Task: estimate the r²SCAN result for triclinic TbZrVO6 (terbium zirconium vanadium oxide) (space group No. 2) (remark: 4f moments left out).
Answer: total magnetic moment per atom 0.00 μB/atom

Task: estimate the r²SCAN+rVV10 result for triclinic ZnGa2HfS6 (zinc gallium hafnium sulfide) (space group No. 1).
Answer: cell volume per atom 20.9 Å^3/atom

Task: estimate the r²SCAN+rVV10 result for trigonal AgYTeS (space group No. 156).
Answer: total magnetic moment per atom 0.00 μB/atom

Q: What does r²SCAN give for cubic Co3Zn intermetallic (space group No. 225)?
A: The theoretical bandgap is 0.00 eV.